First-principles data

According to r²SCAN on r²SCAN+rVV10 geometries, intact adsorbed MoF6 on aminated (001)-oriented monoclinic HfO<sub>2</sub> with surface densities of 3.8 nm⁻² for bridging NH<sub>2</sub> and 3.8 nm⁻² for bridging OH (coverage 0.95 per nm²) (remark: the surface is metastable, as it has a lower form; at best metastable, as a reacted form is lower) has an adsorbate-induced VL shift vs. the surface before adsorption of 1.24 eV.

At the r²SCAN on r²SCAN+rVV10 geometries level, the adsorbed product of the step O-SiH2(NHtBu)* + O3 → O-SiH(NHtBu)(OOOH)* (earlier: SiH2(NHtBu)2 binds at O-H and loses NHtBu as tBuNH2) on low-cristobalite SiO<sub>2</sub> (101) facet terminated by single silanols at 4.9/nm² (coverage 0.61 per nm²) (remark: the product may have lower forms) shows an adsorbate-induced VL shift vs. the surface before adsorption of -0.18 eV.

At the r²SCAN on r²SCAN+rVV10 geometries level, intact adsorbed Ti(OMe)4 on bare alpha-Al<sub>2</sub>O<sub>3</sub> (0001) (coverage 0.73 per nm²) shows an adsorbate-induced VL shift vs. the surface before adsorption of -0.78 eV.